DFT results

| compound | space group | system | functional | remark | result |
|---|---|---|---|---|---|
| LiH3NI | #4 | point defect V_{H}⁰ (site 2 of 3), 48-atom host supercell, chemical potentials taken from the elemental phases | PET-OMat-S (machine-learned potential) | doubtful: it includes the strain energy of another functional's geometry | defect formation energy 2.55 eV |
| gold bismuth oxide AuBiO2 | #11 | (001) facet, 11.8 Å slab | r2SCAN+D3(BJ) | - | ionization potential 4.90 eV |
| PtNi2Cu3Al6 intermetallic | #99 | point defect Ag_{Ni} (site 1 of 2), site fraction 1/8 | DFT-HSE06 | - | density of states within about 0.4 eV of the Fermi level 0.179 states/eV per atom |
| Fr2AsOF5 | I4mm | (100) surface, 6.4 Å film | DFT-HSE06 | - | calculated smallest direct gap 5.215 eV |
| Li2ClBr | #115 | point defect Te_{Br}, site fraction 1/8 | SCAN | - | net spin moment of the cell 1 μB; largest spin moment on one atom 0.452 μB |
| Fe2HfSi2 | Pbcm | (010) surface, 3.5 Å film | PBEsol+SOC | - | work function 4.37 eV |
| titanium manganese selenide Ti2MnSe6 | #12 | - | DFT-PBEsol | - | net moment 0.31 μB per atom |
| PdNi intermetallic | #12 | (001) facet, 8.6 Å slab | WC | - | net moment 0.54 μB per atom |
| samarium cobalt germanide SmCoGe | - | thin (100)-oriented layer, ≈11 Å thick, Ge → Pb substitution at the outermost Ge sites | DFT-PBEsol | doubtful | density of states within about 0.2 eV of the Fermi level 3.434 states/eV per atom; spin polarisation near the Fermi level 84.14 %; largest spin moment on one atom 5.571 μB |
| lanthanum zinc vanadium oxide La2ZnVO6 | #148 | (11-20) facet, 5.6 Å slab | r2SCAN+D3(BJ) | doubtful: the result may have an error that comes from the set-up or the analysis | largest spin moment on one atom 0.755 μB |
| BNbO4 | #216 | - | DFT-PBEsol | - | energy of formation -2.53 eV per atom |
| Sn2CdPbTe3Se | #47 | - | DFT-PBEsol | - | energy of formation -0.33 eV per atom |